{"formula": "Y2HfN2", "sg": "C2/m, monoclinic", "xc": "r²SCAN+D3(BJ)", "V/N [Å^3/atom]": 16}
{"formula": "GeSi2", "sg": "Imma, orthorhombic", "xc": "r2SCAN meta-GGA", "lowest q = 0 optical phonon frequency ν_opt (minus sign if imaginary) [cm⁻¹]": 109.9, "lattice thermal conductivity at 300 K, averaged over x, y and z [W/(m·K)]": 59.07, "direction-averaged lattice contribution to the thermal conductivity at 300 K with every element isotopically pure [W/(m·K)]": 66.82}
{"formula": "CdSb2", "sg": "I4_122, tetragonal", "xc": "MACE-MPA-0 (machine-learned potential)", "compression modulus [GPa]": 28}
{"formula": "Rb5H4Cl", "sg": "Immm, orthorhombic", "xc": "r2SCAN meta-GGA", "lowest q = 0 optical phonon frequency ν_opt (minus sign if imaginary) [cm⁻¹]": 30.61, "relative permittivity εr (electronic contribution, averaged over directions)": 2.525, "long-wavelength index of refraction (isotropic average)": 1.589}
{"formula": "Hf2PbC", "sg": "P6_3/mmc, hexagonal", "case": "under biaxial strain of -1.5% in the (0001) plane", "xc": "r2SCAN meta-GGA", "lowest q = 0 optical phonon frequency ν_opt (minus sign if imaginary) [cm⁻¹]": 43.74}
{"formula": "Sc2InAlN4", "sg": "C2/m, monoclinic", "case": "uniaxially strained by -2.4% along [100], zero transverse strain", "xc": "r2SCAN meta-GGA", "avg. NN distance rNN [angstrom]": 2.151, "min. Sc–1NN distance [angstrom]": 2.159, "longest Sc–X distance (X = first-shell neighbor) [angstrom]": 2.317}
{"formula": "Ag2CdSiS4", "sg": "I-42m, tetragonal", "xc": "r²SCAN+SOC", "formation enthalpy [eV/atom]": -0.6}
{"formula": "double perovskite Ba2MgTeO6", "xc": "PET-OMat-S (machine-learned potential)", "longitudinal wave speed cL in a polycrystal [km s⁻¹]": 5.686, "aggregate shear-wave velocity VS [km s⁻¹]": 3.313, "Debye temperature from elastic constants [K]": 454.1}
{"formula": "SnNb2O6", "sg": "C2/c", "case": "-4.5% biaxial strain in the (001) plane", "xc": "r2SCAN meta-GGA", "elastic strain energy [meV per atom]": 40.53, "avg. in-plane stress (+ = tension) [GPa]": -11.53}
{"formula": "PrTeF", "sg": "P4/nmm, tetragonal", "xc": "DFT (PBEsol)", "maximum atom-resolved spin moment [Bohr magnetons]": 1.993}
{"formula": "SrZnWO5", "sg": "C2/c", "xc": "HSE06 hybrid DFT", "calculated smallest direct gap [eV]": 4.083}
{"formula": "LiY2O3H", "sg": "Immm, orthorhombic", "xc": "HSE06 hybrid DFT", "calculated Eg [eV]": 3.3}
{"formula": "Sn6Si3Ge", "sg": "R3m", "xc": "r2SCAN meta-GGA", "remark": "without LO-TO splitting", "highest-frequency Γ mode without LO–TO splitting [cm⁻¹]": 362}
{"formula": "Cu2AlGaSe2Te2", "sg": "C2, monoclinic", "xc": "SCAN+rVV10", "formation enthalpy [eV/atom]": -0.4}
{"formula": "Zr5Cr", "sg": "P4/mmm, tetragonal", "xc": "AM05", "net magnetization [μB/atom]": 0.4}
{"formula": "SnSi2", "sg": "Imma, orthorhombic", "case": "-2.25% equibiaxial strain in (001), other strain components zero", "xc": "r2SCAN meta-GGA", "avg. NN distance rNN [angstrom]": 2.401, "min. Sn–1NN distance [angstrom]": 2.556, "longest Sn–X distance (X = first-shell neighbor) [angstrom]": 2.733}
{"formula": "Mg2Pd3As", "sg": "R-3m, rhombohedral", "xc": "DFT (PBEsol)", "calculated Eg [eV]": 0.0}
{"formula": "CoPt3", "sg": "Pm-3m", "case": "+3.6% shear strain between [110] and [001]", "xc": "PBEsol+DMFT", "maximum PM-phase persistent d-shell moment [Bohr magnetons]": 1.747, "highest instantaneous on-site magnetic moment of the d electrons [Bohr magnetons]": 1.985, "ratio of the quasiparticle effective mass to the band mass": 3.654}
{"formula": "ScGaN2", "sg": "C2/m, monoclinic", "xc": "DFT (PBEsol)", "density ρ [g/cc]": 5.721, "avg. NN distance rNN [angstrom]": 2.131, "cell parameter a [angstrom]": 10.21, "length of lattice vector b [angstrom]": 3.084, "length of lattice vector c [angstrom]": 5.328, "∠(a, c) of the conventional cell [deg]": 98.87}
{"formula": "BeZnS2", "sg": "P-4m2", "xc": "PET-OMat-S (machine-learned potential)", "Voigt–Reuss–Hill shear modulus [GPa]": 45.58, "VRH Young's modulus [GPa]": 114.9, "single-crystal elastic constant C11 [GPa]": 147.1, "single-crystal elastic constant C12 [GPa]": 29.83, "single-crystal elastic constant C13 [GPa]": 59.96, "single-crystal elastic constant C33 [GPa]": 125.3}
{"formula": "TiRuCN", "sg": "Pmm2, orthorhombic", "xc": "r²SCAN+SOC", "V/N [Å^3/atom]": 10}
{"formula": "HgBe2SSe2", "sg": "P3m1, trigonal", "xc": "r2SCAN meta-GGA", "remark": "without LO-TO splitting", "highest-frequency Γ mode without LO–TO splitting [cm⁻¹]": 599}
{"formula": "In3AlN4", "sg": "P-43m, cubic", "case": "under biaxial strain of +2% in the (001) plane", "xc": "HSE06 hybrid DFT", "calculated smallest direct gap [eV]": 1.412}
{"formula": "YScCu2Ga2", "sg": "P-3m1, trigonal", "case": "at 9 GPa", "xc": "HSEsol", "calculated Eg [eV]": 0.0}